Calculations on a Si atom (bonded to 4 N at 1.70 to 1.78 Å; 3.4 Å from the defect's centre; 3.2 Å into the amorphous Si3N4 from the interface at the N face (000-1) of Al0.25Ga0.75N) at an N vacancy (charge +1; 4.0 Å into the amorphous Si3N4 from the interface at the N face (000-1) of Al0.25Ga0.75N) in a stack of polar-oriented Al0.25Ga0.75N with Si3N4 overlayers with HSE06 ΔSCF (remark: atoms' shifts narrowly missed their lab check; one small model of the interface; the frozen core made Si's shifts 12% too large in test molecules) yield a Si 2p core-level shift with respect to the mean binding energy in the interior of a-Si3N4 without the defect of 0.41 eV.
Calculations on a Si atom (bonded to 3 C at 1.90 to 1.91 Å and 1 Si at 2.59 Å; 2.8 Å from the defect's centre; 0.5 Å into the 4H-SiC from the interface at the Si face (0001) of 4H-SiC) at an O vacancy with added 2 H (charge +2; 1.2 Å into the amorphous SiO2 from the interface at the Si face (0001) of 4H-SiC) in a stack of SiO2 on the polar faces of 4H-SiC with HSE06 ΔSCF (remark: atoms' shifts narrowly missed their lab check; one small model of the interface; the passivant doesn't stay bonded at the defect; the frozen core made Si's shifts 12% too large in test molecules) yield a ΔEB(Si 2p) relative to the same atom in the defect-free system of 0.63 eV.
With PBEsol ΔSCF on HSE06 geometries, we obtain for a Si atom (bonded to 4 O at 1.58 to 1.70 Å; 1.8 Å from the defect's centre; 1.1 Å into the amorphous SiO2 from the interface) at an O vacancy (charge +2; 0.6 Å into the amorphous SiO2 from the interface) in a stack of m-HfO2(001) on a-SiO2 (remark: atoms' shifts narrowly missed their lab check; one small model of the interface; atoms move off their sites; the frozen core made Si's shifts 12% too large in test molecules) a Si 2p core-level shift with respect to the mean binding energy in the interior of a-SiO2 without the defect of 0.72 eV, a Si 2p ΔBE (initial-state part, ref. mean BE inside a-SiO2 without the defect) of 1.11 eV and a Si 2p CLS, screening part (ref. mean line inside defect-free a-SiO2) of -0.39 eV.
Calculations on a Pd-on-Si substitution in 4H-SiC (4H polytype, charge +2, on the Si site with 4 C at 1.89 to 1.90 Å, atom: Si with 4 C at 1.87 to 1.90 Å, 3.1 Å from the defect) with PBEsol ΔSCF on r2SCAN geometries (remark: such values missed their lab check; the frozen core may make Si's shifts 10 to 20% too large) yield a Si 2p binding energy shift with respect to the corresponding site in the pristine bulk of 0.71 eV and a Si 2p core-level shift with respect to the site-averaged pristine bulk value of 0.73 eV.